a Ta2AlC(0001)/PtS(101) Schottky contact was studied in r²SCAN+rVV10 with HSE06 band edges (remark: this method failed a lab check: a barrier's change between two metals on one substrate), where its Schottky barrier to the conduction band equals 0.87 eV and its Schottky barrier to the valence band equals 0.70 eV. Within r²SCAN+rVV10 with HSE06 band edges, Cmcm Nb2B3(010) on P42/mnm MgF2(110) (remark: this method failed a lab check: a barrier's change between two metals on one substrate) is found to have a Schottky barrier to the conduction band of 2.53 eV and a Schottky barrier to the valence band of 7.10 eV.